1. UNBr in R-3m: r2SCAN+D4 calculated E_g (freestanding monolayer) 0.00 eV
2. Bi₂Ca₃Te₆ in R-3m, No. 166: r2SCAN+rVV10 calculated E_g (freestanding monolayer) 1.72 eV
3. GeS2 in P63mc: vdW-DF-cx calculated E_g (freestanding monolayer) 0.68 eV
4. HfSe3 in P21/m: r2SCAN+rVV10 calculated E_g (freestanding monolayer) 0.73 eV
5. β-gallium(II) sulfide: r2SCAN+rVV10 calculated E_g (freestanding monolayer) 2.79 eV
6. MnSbSe4 in C2/m: r2SCAN+rVV10 calculated E_g (freestanding monolayer) 0.00 eV
7. YBiTe3 in R3m: vdW-DF-cx calculated E_g (freestanding monolayer) 1.23 eV
8. Bi₂OTe₂ in P4/nmm, No. 129: r2SCAN+rVV10 calculated E_g (freestanding monolayer) 0.63 eV